DFT results

amorphous InGaZnO4 of low density (4.75 g/cm³), O atom (bonded to 1 In, 1 Ga and 1 Zn; 1.68 Å from the defect) at interstitial H (charge +1; as a hydroxyl; nearest metals In at 2.5 Å, In at 2.5 Å, Zn at 2.6 Å, In at 2.7 Å and In at 2.7 Å) by LAK on r²SCAN geometries (remark: such values missed their lab check; a learned potential made the glass) → quadrupole coupling C_Q of ¹⁷O 4.27 MHz